{"compound": "rhombohedral Zn3GeO4", "space_group": "R3m", "system": "Va(Zn)⁰ center (site 1 of 3), 32-atom cell, from the pure elements", "method": "rev-vdW-DF2", "remark": "doubtful: the cells may differ in a second way, such as a distortion that only some of them made, so their differences needn't come from the stated change", "E_form [eV]": 0.31}
{"compound": "cubic Laves phase yttrium dialuminide", "system": "Va(Y)⁰ center, 24-atom cell, Al-rich", "method": "PET-OMat-S (machine-learned potential)", "E_form [eV]": 0.81}
{"compound": "TaNbO5", "space_group": "Pmm2", "system": "neutral Nb-on-Ta antisite (5-fold site), 28-atom cell, from the pure elements", "method": "RPBE", "E_form [eV]": 0.61}
{"compound": "hexagonal Pt2Sn3", "space_group": "P6_3/mmc", "system": "Va(Pt)⁰ center, 30-atom cell, Sn-rich", "method": "DFT (PBE)", "remark": "doubtful: it includes the strain energy of another functional's geometry", "E_form [eV]": 0.17}
{"compound": "Na2CaOF2", "space_group": "P4/mmm", "system": "neutral Na vacancy, 24-atom cell, from the pure elements", "method": "MACE-MPA-0 (machine-learned potential)", "E_form [eV]": 2.23}
{"compound": "trigonal GeBiSb3Te7", "space_group": "P3m1", "system": "Va(Sb)⁰ center (site 1 of 3), 36-atom cell, from the pure elements", "method": "PET-OMAD-S (machine-learned potential)", "remark": "doubtful: it includes the strain energy of another functional's geometry", "E_form [eV]": 1.26}
{"compound": "kochkarite (PbBi4Te7)", "space_group": "P-3m1", "system": "neutral Pb-on-Bi antisite (site 1 of 2), 36-atom cell, from the pure elements", "method": "r2SCAN+D3(BJ)", "remark": "doubtful: it includes the strain energy of another functional's geometry", "E_form [eV]": 0.11}
{"compound": "Ag2NiSn", "space_group": "P4/nmm", "system": "neutral Ag vacancy (13-fold site), 32-atom cell, from the pure elements", "method": "DFT (PBE)", "remark": "doubtful: it includes the strain energy of another functional's geometry", "E_form [eV]": 0.14}